Task: estimate the PBEsol result for ordered Ge0.3Si0.7 [R3m] (-1% biaxial strain parallel to (0001)).
Answer: strain energy Es 2.664 meV/atom and mean in-plane stress σ∥ (positive = tensile) -2.084 GPa

Q: What does PBE give for Pt2Ni2GeSi3 [Pm] (+1.6% biaxial strain in the (100) plane) (remark: doubtful)?
A: The strain energy Es is 5.245 meV/atom.

Task: estimate the rev-vdW-DF2 result for ordered PbS0.125Se0.875 [Amm2] (-1% uniaxial strain parallel to [100]) (remark: doubtful).
Answer: strain energy Es 1.265 meV/atom

Task: estimate the r²SCAN+D3(BJ) result for 2H-gallium(II) sulfide (+1.5% biaxial strain parallel to (0001)).
Answer: strain energy Es 4.403 meV/atom and mean in-plane stress σ∥ (positive = tensile) 2.128 GPa

Task: estimate the PBEsol result for phenacite-type germanium(IV) nitride (+1.5% uniaxial strain parallel to [1-100]).
Answer: strain energy Es 1.798 meV/atom and longitudinal stress in uniaxial tension (+) or compression (−) 3.196 GPa

Task: estimate the MACE-MPA-0 (machine-learned potential) result for Ga3InCd2O8 [R-3m] ((0001) plane strained biaxially by +2.4%, remaining dimensions unchanged).
Answer: strain energy Es 13.20 meV/atom and mean in-plane stress σ∥ (positive = tensile) 6.717 GPa

Task: estimate the GFN1-xTB (tight binding) result for Ga2InN3 [Cm] (+2% biaxial strain parallel to (100)).
Answer: strain energy Es 5.095 meV/atom and mean in-plane stress σ∥ (positive = tensile) 2.816 GPa

Task: estimate the PET-OMat-S (machine-learned potential) result for Pd2Pt4GeSi2 [Immm] (+1.5% uniaxial strain parallel to [010]).
Answer: strain energy Es 1.125 meV/atom and longitudinal stress in uniaxial tension (+) or compression (−) 1.500 GPa